formula  space group  theory  result
Co₂OF₃  C2/m  r²SCAN+U  valence-band effective DOS at 300 K 4.6e+20 cm^-3; spacing between the uppermost valence band and the next one of like spin 0.06 eV; absolute energy difference between the majority- and minority-spin VBMs 0.28 eV
Ca6As3P  P21/c  r²SCAN+rVV10  ratio of bulk to shear moduli (K/G) 2.81; longitudinal sound velocity v_L 4.68 km/s; transverse acoustic velocity 2.30 km/s; average sound velocity 2.58 km/s; T_Debye 251 K; glass limit of κ_lat 0.55 W m⁻¹ K⁻¹
CaPd(CO3)2  R-3  r²SCAN  bandgap pressure coefficient α_P 11.6 meV/GPa; calculated V(dE_g/dV) -1.08 eV; calculated logarithmic volume derivative of the minimum direct bandgap -1.07 eV; d ln M/d ln V 0.03; bulk modulus 92.9 GPa
strontium platinum silicide (Sr₃Pt₇Si₂)  R3̄m  r²SCAN  B_0 127 GPa
Pb₂IBrF₂  P4mm  r²SCAN+rVV10  calculated direct gap E_g^dir 2.47 eV; calculated band gap including spin-orbit coupling 2.08 eV
Hf-Pd-Sn compound HfPd₈Sn₂  C2/m  r²SCAN  Hf 5d electron count per atom (filled states) 2.7; centroid of the occupied Hf 5d PDOS (E_F = 0) -3.03 eV; Pd 4d electron count per atom (filled states) 9.3; centroid of the occupied Pd 4d PDOS (E_F = 0) -2.95 eV; Sn 5s electron count per atom (filled states) 1.4; centroid of the occupied Sn 5s PDOS (E_F = 0) -7.94 eV
GeB₄O₇  Pmn2₁  r²SCAN  elastic constant C44 103 GPa; elastic constant C55 119 GPa; elastic constant C66 130 GPa
Ba-Sc-In compound BaScIn  P4/nmm  r²SCAN  average Bader volume of Ba 34.5 Å³; average Bader volume of Sc 15.8 Å³; average Bader volume of In 55.0 Å³
Sr-Pd-Zn compound Sr₃PdZn  P2₁/m  r²SCAN  B_0 22 GPa
lutetium oxybromide  R3̄m  r²SCAN+rVV10  calculated E_g 4.2 eV
trinickel silicide  I4/mmm  r²SCAN  (ρλ)_max (worst transport axis) 10.8 ×10⁻¹⁶ Ω m²; spin polarisation of the current 41 %
Mg-Ru-Ag-In compound Mg₃RuAg₂In₃  P6̄2m  r²SCAN  unscreened Drude plasma frequency ħω_p 4.40 eV; lowest bare plasma energy over all polarisations 3.65 eV; energy of the lowest-lying plasmon 11.33 eV; plasmonic FOM (−Re ε/Im ε) at 633 nm 0.12; percentage of solar radiation absorbed by an opaque slab 35 %; daylight transmittance of a 10 nm film 20 %
potassium barium neptunium oxide (K₄BaNp₃O₁₂)  Im3̄m  r²SCAN  shortest Np–O distance 1.88 Å; shortest Ba–O distance 2.50 Å; shortest K–O distance 3.10 Å
barium copper tin selenide (BaCuSn₂Se₄)  Cmcm  r²SCAN+rVV10  color coordinate L* 68; CIELAB red-green coordinate a* -3; CIELAB b* -8; colour coordinate C* (CIELAB) 8
sodium gallium chromium oxide (Na₃GaCr₃O₈)  R3̄m  r²SCAN+U  calculated energy gap E_g in the insulating spin channel 4.22 eV
potassium uranium sulfide (K₂US₃)  C2/m  r²SCAN+rVV10  formation enthalpy -1.7 eV atom⁻¹
C₄H₈CuN₄O₈  C2/c  r²SCAN+rVV10  electron DOS mass m_de 19 m_e; conduction band effective density of states N_c at 300 K 2.1e+21 cm^-3; energy offset of the next same-spin conduction band 1.17 eV; hole effective mass m_p* 12 m_e; hole density-of-states effective mass 12 m_e; valence-band effective DOS at 300 K 1e+21 cm^-3
Mn₃Fe₂WP₆O₂₄  P1  r²SCAN+U  formation enthalpy -2.3 eV atom⁻¹
Ti-Ta-W compound TiTa₁₄W  Cmmm  r²SCAN  V/N 18 Å^3/atom
RaZn2Si2O7  Cmcm  r²SCAN + spin-orbit coupling  valence-band spin splitting Δ_v 0.00 meV; valence-band spin-splitting coefficient α 0.00 eV Å; conduction band spin-splitting energy 0.00 meV; spin-splitting coefficient α_CB 0.00 eV Å
lithium calcium iridium hydride (LiCaIrH₆)  F4̄3m  r²SCAN + spin-orbit coupling  valence-band spin splitting Δ_v 39 meV; conduction band spin-splitting energy 0.00 meV; spin-splitting coefficient α_CB 0.14 eV Å
manganese chromium telluride (Mn₂CrTe₆)  P3̄1m  r²SCAN+rVV10  Mn-projected spin moment magnitude from a calculation with spin-orbit coupling 3.60 μB; Cr-projected spin moment magnitude from a calculation with spin-orbit coupling 3.12 μB; Te-projected spin moment magnitude from a calculation with spin-orbit coupling 0.16 μB
MoO(P2O7)  P21/c  r²SCAN  energy above the hull (EAH) 23 meV per atom; E_coh 5.35 eV atom⁻¹; D_calc 2.97 g/cm³
SnTe2  P-3m1  r²SCAN+rVV10  elastic constant C11 73.8 GPa; elastic constant C12 28.0 GPa; elastic constant C13 19.5 GPa; elastic constant C33 17.1 GPa; elastic constant C44 6.9 GPa; elastic constant C14 -3.0 GPa